[r2SCAN+rVV10] Se on S's site in free-standing monolayer WSSe (Janus 2H): preferred charge state when the Fermi level lies at the middle of the band gap = 0.00 e
[dielectric-dependent range-separated hybrid r2SCAN] Nb-doped 2H-WSe₂ monolayer (free-standing) with Nb replacing W and a neighbouring adsorbed H atom: preferred charge state when the Fermi level lies at the middle of the band gap = 0.00 e, maximum stable charge state = 0.00 e, most negative thermodynamically stable charge = -1 e
[r2SCAN+rVV10] free-standing single layer of 1T-ZrS₂ with one adsorbed oxygen atom: preferred charge state when the Fermi level lies at the middle of the band gap = 0.00 e
[hybrid DFT (HSE06)] Ni_S defect in a free-standing 2H-MoS₂ monolayer: preferred charge state when the Fermi level lies at the middle of the band gap = 0.00 e, maximum stable charge state = 1 e, most negative thermodynamically stable charge = -1 e